Q: What does r2SCAN on r2SCAN+rVV10 geometries give for adsorbed atomic H on (0001) surface of ruthenium with every fcc hollow occupied by one hydrogen atom (coverage 0.99 per nm²)?
A: The work function after adsorption is 4.95 eV.

Task: estimate the r2SCAN on r2SCAN+rVV10 geometries result for reacted AlMe3 (split into CH3Al (on W) and 2 × CH3 (on W)) on clean (110) surface of tungsten (coverage 0.88 per nm²) (remark: other products may be lower).
Answer: work function after adsorption 4.28 eV

Task: estimate the r2SCAN on r2SCAN+rVV10 geometries result for reacted CF (split into C (on Si) and F (on Si)) on clean Si-Co-Si trilayer-terminated CoSi₂(111) (coverage 0.91 per nm²) (remark: other products may be lower).
Answer: work function after adsorption 5.29 eV

Q: What does r2SCAN on r2SCAN+rVV10 geometries give for intact adsorbed NH on bare Ir(111) (coverage 0.98 per nm²)?
A: The work function after adsorption is 5.20 eV.

Task: estimate the r2SCAN on r2SCAN+rVV10 geometries result for reacted GeH2 (split into Ge (on Cu) and 2 × H (on Cu)) on clean (111) surface of copper (coverage 1.14 per nm²) (remark: other products may be lower).
Answer: work function after adsorption 4.86 eV

Task: estimate the r2SCAN on r2SCAN+rVV10 geometries result for the adsorbed product of the step O-H* + Hf(NMe2)4 → O-Hf(NMe2)3* + HNMe2 on O-terminated TiN(111) (1 ML of O on the sites of the next N layer, with H on one third of the O atoms) (coverage 1.08 per nm²) (remark: an idealized termination; the product may have lower forms).
Answer: work function after adsorption 3.35 eV

Q: What does r2SCAN on r2SCAN+rVV10 geometries give for intact adsorbed HfCl4 on bare NiSi(010), in the setting Pnma, whose b is the shortest axis (coverage 0.89 per nm²) (remark: the thin slab distorts; the surface is metastable, as it has a lower form)?
A: The work function after adsorption is 4.89 eV.

Q: What does r2SCAN on r2SCAN+rVV10 geometries give for reacted InCl3 (split into ClIn (on Ru) and 2 × Cl (on Al and Ru)) on bare, unpassivated (110) RuAl (coverage 1.00 per nm²) (remark: other products may be lower)?
A: The work function after adsorption is 4.66 eV.

Q: What does r2SCAN on r2SCAN+rVV10 geometries give for intact adsorbed GaCl3 on bare, unpassivated (110) NiAl (coverage 1.08 per nm²) (remark: at best metastable, as a reacted form is lower)?
A: The work function after adsorption is 5.57 eV.

Task: estimate the r2SCAN on r2SCAN+rVV10 geometries result for intact adsorbed aniline on bare cubic TaN(100), distorted (coverage 0.65 per nm²) (remark: the thin slab distorts; the surface is metastable, as it has a lower form).
Answer: work function after adsorption 3.06 eV

Task: estimate the r2SCAN on r2SCAN+rVV10 geometries result for reacted SiMe3Cl (split into C3H9Si (on O) and Cl (on Mo)) on O(2×1)/Mo(110) with threefold-hollow adsorption at θ_O = 0.5 (coverage 0.89 per nm²) (remark: other products may be lower).
Answer: work function after adsorption 4.43 eV

Q: What does r2SCAN on r2SCAN+rVV10 geometries give for intact adsorbed SiH(NMe2)3 on clean (111) surface of rhodium (coverage 1.01 per nm²) (remark: partly dissociated, with a bond stretched by over 18%; at best metastable, as a reacted form is lower)?
A: The work function after adsorption is 3.80 eV.